| Compound | Space group | Case | Method | Remark | Result |
|---|---|---|---|---|---|
| BN | F-43m | C on N's site next to C on N's site, charge +1, spin 1/2, about C2v symmetry, nucleus: B with 4 N at 1.54 to 1.56 Å, 3.83 Å from the atom with the most spin, mean of 2 alike | PBEsol on HSE06 geometries | - | isotropic ¹¹B hyperfine coupling constant 1.41 MHz; A$_{dip}$(¹¹B) (A∥ = A$_{iso}$ + 2A_dip) 1.51 MHz; boron-11 quadrupole coupling constant (QCC) 0.09 MHz; integrated spin magnetization in the atom's Voronoi volume 0.009 electrons |
| pristine wurtzite ZnO(10$\bar{1}$0) | - | F atom (in F5W; bonded to W; F-W 1.87 Å) of the adsorbed product of the step WF6 → WF5* + F*, coverage 0.75 per nm² | r2SCAN ΔSCF on r2SCAN+rVV10 geometries | its lab check passed, but had no case like this; the product may have lower forms; less sure, as electrons probably drifted into a level that the hole pulls down | F 1s binding energy (referenced to the vacuum level of the adsorbate-free surface, calibrated to one measured line) 690.22 eV |